DFT results

At the r2SCAN+rVV10 level, HfSSe in P63mc shows an electron effective mass of 0.57 m_e.
According to AM05, Sc2V3Rh in R-3m has a density of states within about 0.2 eV of the Fermi level of 1.586 states/eV per atom.
According to DFT (LDA), In5P2As2Sb in C2 has a calculated band gap of 0.00 eV.
According to vdW-DF2, InAl3N2As2 in R3m has a density of states within about 0.2 eV of the Fermi level of 0.104 states/eV per atom.